Calculated properties

Cu2CdGeSTe3 (space group #8) / PET-MAD-S 1.6 (machine-learned potential) (remark: without LO-TO splitting) / highest Γ-point phonon frequency: 305 cm-1
MoRu7 (space group #187) / DFT-PBEsol (remark: without LO-TO splitting) / highest Γ-point phonon frequency: 262 cm-1
NaZnAsO4 (space group #82) / SevenNet-l3i5 (machine-learned potential) (remark: without LO-TO splitting) / highest Γ-point phonon frequency: 790 cm-1
BiMnSe3 (space group #11) / DFT-PBEsol (remark: without LO-TO splitting) / highest Γ-point phonon frequency: 278 cm-1